ωB97M-V//PBE0-D3(BJ) gives the gas-phase reaction GaMe2(OEt) → GaMe2 + OEt (remark: not checked against measurements) a bond strength as the dissociation enthalpy at T = 298 K of 392.1 kJ mol⁻¹, a reaction Gibbs free energy at 298 K and 1 bar of 338 kJ mol⁻¹, a reaction Gibbs free energy at 500 K and 1 bar of 300 kJ mol⁻¹ and a reaction Gibbs free energy at 700 K and 1 bar of 262 kJ mol⁻¹.

r2SCAN-D4//PBE0-D3(BJ) predicts that the gas-phase reaction Rh(EtCp)(CO)2 → Rh(CO)2 + EtCp (remark: not checked against measurements) has a bond strength as the dissociation enthalpy at T = 298 K of 358.3 kJ mol⁻¹.

ωB97M(2)//PBE0-D3(BJ) gives the gas-phase reaction TiCp2Cl2 → TiCpCl2 + Cp (remark: not checked against measurements) a bond strength as the dissociation enthalpy at T = 298 K of 266.5 kJ mol⁻¹.

PBE0-D3(BJ) gives the gas-phase reaction AuMe(CO) → AuMe + CO (remark: this method missed its lab check) a bond strength as the dissociation enthalpy at T = 298 K of 151.1 kJ mol⁻¹ and an entropy of reaction at 298 K and 1 bar of 145 J/(mol K).

CCSD(T)//PBE0-D3(BJ) predicts that the gas-phase reaction TaF4(NCO) → TaF4 + NCO (remark: not checked against measurements) has a bond strength as the dissociation enthalpy at T = 298 K of 439.3 kJ mol⁻¹.

ωB97M(2)//PBE0-D3(BJ) predicts that the gas-phase reaction W(SiMe3)F5 → WF5 + SiMe3 (remark: not checked against measurements) has a bond strength as the dissociation enthalpy at T = 298 K of 197.5 kJ mol⁻¹.

ωB97M-V//PBE0-D3(BJ) gives the gas-phase reaction NbF4(NHtBu) → NbF4 + NHtBu (remark: not checked against measurements) a bond strength as the dissociation enthalpy at T = 298 K of 318.0 kJ mol⁻¹, a reaction Gibbs free energy at 298 K and 1 bar of 260 kJ mol⁻¹, a reaction Gibbs free energy at 500 K and 1 bar of 219 kJ mol⁻¹ and a reaction Gibbs free energy at 700 K and 1 bar of 177 kJ mol⁻¹.

ωB97M-V//PBE0-D3(BJ) predicts that the gas-phase reaction SeMe(nPr) → SeMe + nPr has a bond strength as the dissociation enthalpy at T = 298 K of 252.8 kJ mol⁻¹, a reaction Gibbs free energy at 298 K and 1 bar of 201 kJ mol⁻¹, a reaction Gibbs free energy at 500 K and 1 bar of 165 kJ mol⁻¹ and a reaction Gibbs free energy at 700 K and 1 bar of 128 kJ mol⁻¹.